According to DFT (PBEsol), LiAg2Al (space group Fm-3m) (remark: not checked against measurements) has a combined area of the spin-up and spin-down Fermi surfaces of 35.4 Å⁻², an average carrier speed at the Fermi level of 12.5 ×10⁵ m/s and an electronic density of states at the Fermi energy, N(EF) of 0.269 states/(eV atom).